crystal	space group	case	functional	remark	result	experiment
Ir4Zn5	I4/mmm	-	PET-OMat-S (machine-learned potential)	without LO-TO splitting	maximum zone-center phonon frequency (no LO-TO splitting) 232 cm-1	-
Ge2C3	C2/m	-	HSE06	-	computed direct band gap 1.546 eV; median photon energy of the optical transitions 6.458 eV	-
Mn3Pt4Ni4	Immm	(001) biaxial strain, ε = -2.25%	PBEsol	not the ground state	mean atomic volume 12.4 A^3/atom	-
AsS	C2/c	3 GPa	HSE06+D3	-	computed direct band gap 2.138 eV	-
Pb2HfNbO6	Fm-3m	-	AM05	-	near-Fermi-level density of states (DOS, window half-width ≈ 0.2 eV) 0.424 states/eV per atom	-
Rh2NiAl4	R-3m	(0001) biaxial strain, ε = -3%	HSE06	-	mean atomic volume 13.6 A^3/atom	-
Nb4V4Ru4Al3Ga	P-43m	-	MS-PBEl	-	computed band gap 0.00 eV	-
TiAl3N4	Pm-3m	on the lattice of Al3InN4	r2SCAN	-	mean NN distance 2.124 Å; mean distance d_avg of the 6 nearest atoms from the Ti site 2.124 Å	-
Li2PbCrO4	I-42m	-	AM05+U	-	electron band mass 1.43 m_e	-
ordered In0.5Sc0.5N	P-6m2	-	HSE06	-	mean atomic volume 14.0 A^3/atom	-
InScCl6	C2	-	PET-OMat-S+D3(BJ) (machine-learned potential)	-	mean atomic volume 26.4 A^3/atom	-
CsYCdCl6	P312	-	PBEsol	-	heat of formation -1.90 eV per atom	-
HfSe2	R-3m	-	r2SCAN	-	computed band gap 0.84 eV	HfSe2 (CdI2 type, P-3m1): band gap 1.13 eV (indirect, optical absorption)
Ir2Bi5O12	C2/m	sheared by +0.75% between the [001] and [010] axes	PBEsol	-	computed band gap 0.00 eV	-
MgZrIrIn	F-43m	-	optB86b-vdW	-	minimum optical phonon frequency ω_min at the Γ point (imaginary modes negative) 128.1 cm-1	-
Ga2Sb2Se3Te3	Imm2	-	PBEsol	-	heat of formation -0.12 eV per atom	-
NbRu5CoAl5	I-4m2	-	SevenNet-l3i5 (machine-learned potential)	-	heat of formation -0.65 eV per atom	-
SrCaMgSi7	P-4m2	-	PBEsol	-	heat of formation -0.16 eV per atom	-
scheelite-type BaWO4	I4_1/a	uniaxial strain ε = -1.2% along [001]	r2SCAN	-	total energy per atom referenced to zero strain 0.573 meV/atom; uniaxial stress (+ tensile, − compressive) -0.726 GPa	-
Nb3Mo3Ni2	P4mm	-	r2SCAN	-	near-Fermi-level density of states (DOS, window half-width ≈ 0.2 eV) 0.907 states/eV per atom; GH 72.28 GPa; aggregate Young's modulus Y (VRH) 194.6 GPa; single-crystal elastic constant C11 314.3 GPa; single-crystal elastic constant C12 135.1 GPa; single-crystal elastic constant C13 176.4 GPa	-
WMoS3Se	-	two-dimensional (2D) nanosheet, ΔL/L0 = +2% along the in-plane direction orthogonal to a shortest lattice vector, other dimensions clamped	HSE06	-	mean NN distance 2.416 Å; vertical height h between the lowest and highest atoms 3.234 Å; d_min(W–first shell) 2.397 Å; longest W–X distance (X = first-shell neighbor) 2.531 Å	-
Gd4BiSbN4	P4/mmm	-	r2SCAN	-	mean atomic volume 21.7 A^3/atom	-
Sn4Zn4Te3Se5	Cmm2	Cmm2 ordering, 42% unlike pairs	BEEF-vdW	-	near-Fermi-level density of states (DOS, window half-width ≈ 0.4 eV) 0.131 states/eV per atom	-
ordered Tl2Se2.5Te0.5	I4/m	-	vdW-DF	-	near-Fermi-level density of states (DOS, window half-width ≈ 0.2 eV) 0.529 states/eV per atom	-